LDA gives Rb2AgSbCl6 (Fm-3m) (-1.2% biaxial strain in the (111) plane) a computed Eg of 0.90 eV.
r²SCAN predicts that SnSi5C2Ge4 (Cm) has a mean density of states in a window of roughly ±0.4 eV centred on EF of 0.045 states/eV per atom.
HSE06 predicts that Al2AsSb (P-4m2) (uniaxial strain ∥ [100]: -2%) has a computed smallest valence-to-conduction band gap at the same k-point of 1.288 eV.
PBE gives the iron silicide Fe2Si5 (P4/mmm) (biaxial ε∥ = -1.5%, (001) plane) an a-axis lattice constant of 2.643 angstrom, a length of lattice vector c of 25.86 angstrom, a crystal density of 4.634 g cm⁻³, a mean nearest-neighbour (NN) spacing of 2.353 angstrom, a minimum first-shell distance around Fe of 2.335 angstrom and a longest Fe–neighbour distance in the first coordination sphere of 2.643 angstrom.